Calculated properties

With ωB97M-V//r²SCAN+rVV10, we obtain for the reaction Al* + 3 F* + 3 NH3(g) → Al vacancy + Al(NH2)3(g) + 3 HF(g) at a top Al atom (originally bonded to 3 F and 3 O) on fluorinated α-Al2O3(0001) with 10.2 F/nm² (1.37 nm² cell of a rebuilt version of the surface) (remark: r2SCAN+rVV10 missed its lab check on which materials etch; the surface has many rebuilt forms, and lower ones may exist) an overall reaction energy, normalized per atom removed of 7.59 eV.

Calculations on V_O + 2 H near the a-La2O3/a-SiO2 interface (in the amorphous SiO2, 1.6 Å away from interface 1) with r²SCAN (remark: one site in one model; the defect moves or rebonds away from this site; the passivant doesn't stay bonded at the defect; an unsure charge correction; its depth differs with its charge; not checked against measurements) yield an E_bind(2 H) referenced to free atoms, positive for binding, at EF = EV of a-La2O3 of 9.76 eV and an EB (positive = exothermic binding) from 2 atomic H, midgap EF in a-La2O3 of 6.03 eV.

With r²SCAN + one-dimensional multiphonon theory with HSE06 coupling, we obtain for a C atom occupying an O lattice site in rutile O2Sn [No. 136] (total magnetic moment 0 μB for q = 0 and 1 μB for q = -1) (remark: one charge is never the lowest (negative U); a lower electronic state was found; other routes probably dominate; such values missed their lab check badly, and real capture can be far faster) a direct multiphonon electron capture cross-section at 300 K, charge state 0 of 1.7e-19 cm² and a hole capture cross-section σp at 300 K via direct multiphonon emission, defect charge q = -1 before capture of 1.4e-14 cm².

With ωB97M-V//ωB97X-D3(BJ), we obtain for an intermediate formed when GeH4 oxidatively adds to PtCl2(CO) in the gas phase to afford PtH(GeH3)Cl2(CO) (singlet spin state, old bonds retained alongside the new) (remark: not checked against measurements) an enthalpy relative to the separated reactants at 298 K of -100.6 kJ mol⁻¹.

With HSE06, we obtain for a vacancy on the O sublattice in GaInO4Zn [No. 10] (Ga and Zn ordered in rows, charge +1, spin 1/2, on the O site with 3 In and 1 Zn at a mean 2.12 Å, about Cs symmetry, nucleus: Zn with 4 O at 1.92 to 2.15 Å, 3.78 Å from the atom with the most spin) (remark: this charge is never the stable one) an eQV_zz/h (⁶⁷Zn) of 32.1 MHz, an asymmetry parameter of the electric-field-gradient (EFG) tensor of 0.00, a spin-up minus spin-down electron count in the atom's Voronoi cell of 0.093 electrons, an integrated s spin density inside the atomic PAW sphere of 0.003 electrons, an integrated p spin density inside the atomic PAW sphere of 0.005 electrons and a d-orbital spin population in the atom's PAW sphere of 0.007 electrons.

With HSE06 ΔSCF on r²SCAN geometries, we obtain for an O atom (of a hydroxyl; neighbours In at 2.22 Å (which has 6 O), In at 2.24 Å (7 O), In at 2.35 Å (6 O); H at 0.984 Å; 0.98 Å from the defect) at interstitial H (charge +1; as a hydroxyl; nearest metals Ga at 2.4 Å, In at 2.6 Å, In at 2.7 Å, In at 2.9 Å and Ga at 3.1 Å) in amorphous In-Ga oxide (In:Ga = 1:2) (remark: a learned potential made the glass; without the cell's charged background, about 0.2 eV higher per unit of positive charge) an O 1s XPS binding energy shift vs. the mean over O atoms in the defect-free film of 0.95 eV.

With r²SCAN, we obtain for Al3Ni [No. 62] (cementite-type, c < a < b, (110) plane sheared toward [001], other stresses relaxed) (remark: past the peak, where the crystal may have given way) a true stress in shear at 13.6% strain of 4.52 GPa.

Calculations on an In atom (bonded to 6 O; 3.59 Å from the defect) at an O vacancy holding one H (charge -1; as H on metal; the missing O was bonded to 3 In and 1 Zn; nearest metals In at 1.9 Å, Zn at 2.2 Å, In at 2.3 Å, In at 2.5 Å and Ga at 3.2 Å) in amorphous mixed oxide of indium, gallium and zinc in the atomic proportions 4:1:1 with LAK on r²SCAN geometries (remark: such values missed their lab check, which had only other elements; a learned potential made the glass; it may ionize in a larger cell; metals trap two of the electrons, and in HSE06 such forms are almost never as stable as charge +1) yield a quadrupole coupling constant C_Q of ¹¹⁵In of 193 MHz.

Calculations on the surface reaction CH2C(CH2)N_ads → CH2CN_ads + CH2_ads on NiAl(100), Al termination with harmonic transition-state theory on RPBE//rev-vdW-DF2 yield a 200 °C forward rate constant, log10(k/s⁻¹) of -10.9, a 300 °C forward rate constant, log10(k/s⁻¹) of -6.5, a 400 °C forward rate constant, log10(k/s⁻¹) of -3.4 and a log10 kb (s⁻¹ per site, unit coverages) at 300 °C of -2.9.

With r²SCAN+rVV10, we obtain for the reaction La-O + HCl → La-Cl + H-O of one molecule with one La-O bond in non-crystalline LaAlO3 (a single bond of length 2.5 Å selected for low TS energy, target La bound to 6 O, departing O bound to 1 Al plus 3 La at 91°, 111° and 141° from the bond) (remark: a learned potential made the glass; other bonds change too; the molecule falls apart with no barrier) a ZPE(products) − ZPE(free reactant molecule) − ZPE(empty glass) of 0.16 eV.

Calculations on rutile-phase TiO2 doped substitutionally with 1 Dy in place of Ti and interstitially with 1 H per 16 formula units (stress-free P1 phase, most stable arrangement tested, ideal rutile frame with a ≤ b, single-domain state at fixed strain and 0 K) with LDA (remark: the same calculation in r2SCAN+rVV10 missed its lab check; the rutile cell can't hold a distortion that may lower it; the cell is polar, so this may be a frozen ferroelectric's response; undoped rutile TiO2 comes out much too soft) yield an effective k value along c over ±1 MV/cm of 223, a dielectric polarization induced by a c-axis bias of 1 MV/cm of the stiffer polarity of 15.47 μC/cm², an energy storage density at 1 MV/cm in the stiffer direction along the c axis of 7.09 J/cm³, a field-induced polarisation along c at 1 MV/cm, softer sense of 23.89 μC/cm² and a stored energy density at 1 MV/cm along c (softer field polarity) of 10.80 J/cm³.

With DD-PBE0 on HSE06 geometries, we obtain for a substitutional Pt impurity in cubic diamond (C) (charge -2, spin 1, about C3v symmetry, nucleus: C with 3 C at 1.47 to 1.50 Å and 1 Pt at 1.89 Å, 1.89 Å from the atom with the most spin, mean of 3 alike) (remark: the ground state is unsure) a ¹³C isotropic hyperfine parameter a_iso of 10.5 MHz, a dipolar part of the ¹³C hyperfine interaction, (A∥ − A_iso)/2 of 13.3 MHz and a spin-up minus spin-down electron count in the atom's Voronoi cell of 0.221 electrons.

Calculations on hydrolytic cleavage of the tantalum–oxygen bond of the Ta2O5 model compound TaO(OH)2-OTaO(OH)2 by H2O in an aqueous medium (hydrolysis in pure H₂O, 6 explicit waters in addition to the reactants) with PBE0-D3(BJ)/SMD//B3LYP-D4 (remark: this method missed its lab check; the change with temperature is unreliable; the metal has fewer neighbors than in many solids, so may react far more easily than its film; the metal may hold too few waters; ωB97M-V's barriers on metals are below measured ones; forms with a further bridge, which can be much lower, were left out) yield a log10 of the reaction rate per bond in 1/s from the Eyring equation for pure water at 80 °C of 3.5 and a log10 of the reaction rate per bond in 1/s from the Eyring equation for pure water at 160 °C of 5.1.

Calculations on the reaction TiO(a) → Ti(a) + O(a) on TiN(100) with a mixed N/Ti termination with harmonic transition-state theory on r²SCAN+rVV10//rev-vdW-DF2 (remark: the same calculation in rev-vdW-DF2 missed its lab check on barriers) yield a 200 °C forward rate constant, log10(k/s⁻¹) of -11.8, a 300 °C forward rate constant, log10(k/s⁻¹) of -7.5, a 400 °C forward rate constant, log10(k/s⁻¹) of -4.4 and a log10 kb (s⁻¹ per site, unit coverages) at 300 °C of 12.2.

With r²SCAN ΔSCF, we obtain for a Zn atom (neighbours O at 1.92, 1.93 and 1.94 Å; H at 1.64 Å; nearest metal In at 2.92 Å; 1.64 Å from the defect) at an O vacancy holding one H (charge +1; as H on metal; the missing O was bonded to 2 In and 1 Zn; nearest metals Zn at 1.8 Å, In at 2.0 Å, In at 2.3 Å, In at 3.2 Å and Zn at 3.5 Å) in a-InZnO (In:Zn = 1:2) (remark: not checked against measurements; a learned potential made the glass; without the cell's charged background, about 0.2 eV higher per unit of positive charge) a Zn 2p XPS binding energy shift vs. the mean over Zn atoms in the defect-free film of 0.29 eV.

Calculations on the band of the C-H stretch of CH bonded to two C and Ru (4 modes per cell) at the reacting site before the step O-H* + O-Ru(EtCp)* → (O)2Ru* + EtCpH (earlier: Ru(EtCp)(dmpd) binds at O-H and loses dmpd as Hdmpd; dmpd = 2,4-dimethylpentadienyl) on amorphous SiO2 with 4.1 OH/nm² (1.5 nm² surface cell) with PBEsol (remark: one small patch, and a learned potential made the glass) yield a mean bond distance of the stretching bonds of 1.092 Å.